a (101)-oriented tetragonal B2CS surface (I-42d, tetragonal) was studied in r²SCAN+rVV10 (remark: may be polar), where its surface formation energy equals 2.19 J m⁻².

Within r2SCAN, the (041) surface of NbWB (Cmcm) is found to have a surface formation energy of 3.59 J m⁻².

a (0001)-oriented trigonal Bi4As2Te3 surface (P-3m1, trigonal) was studied in r²SCAN+rVV10, where its surface formation energy equals 0.16 J m⁻².

Within r2SCAN, a (01-12)-oriented rhombohedral Sc4Pd3In surface (R-3m, rhombohedral) is found to have a surface formation energy of 1.31 J m⁻².